GGA-PBEsol run on AlScN₂ (R3̄m, No. 166) finished: E − E(P4/mmm ordering) = -99.07 meV per atom
r²SCAN run on Nb2CN (Fd-3m) (remark: doubtful: it includes the strain energy of another functional's geometry) finished: E − E(P4/mmm ordering) = -39.41 meV per atom